We ran HSE06 on Al4CO4 (aluminum tetraoxycarbide) (Cmc21, No. 36) and found that its calculated band gap is 5.18 eV. When Ho(TeO3)Cl (Pnma, No. 62) is calculated with HSE06, the bulk modulus in HSE06 is 41 GPa, the shear modulus in HSE06 is 21 GPa and the Young's modulus in HSE06 is 54 GPa. We ran derived from ABINIT (r2SCAN) and from the RPA on formation and cohesion (on r2SCAN's orbitals) on HfSiSe (hafnium silicon selenide) (P4/nmm, No. 129) and found that its excess of the RPA's formation energy over the functional's is 0.078 eV per atom. We ran r2SCAN on La2RhSi3 (P6/mmm, No. 191) and found that its formation energy is -0.99 eV/atom. We ran r2SCAN on Y2FeCo2 (Immm, No. 71) and found that its shear modulus is 27 GPa and its Young's modulus is 74 GPa. We ran r2SCAN on Ti2NbSi (Cmcm, No. 63) and found that its shear modulus is 77 GPa and its Young's modulus is 198 GPa. We ran r2SCAN on HfCoGa2 (I4mm, No. 107) and found that its calculated band gap is 0.00 eV. We ran r2SCAN+rVV10 on the Gd2Rh2Hg (110) surface (P4/mbm, No. 127) and found that its work function is 3.69 eV.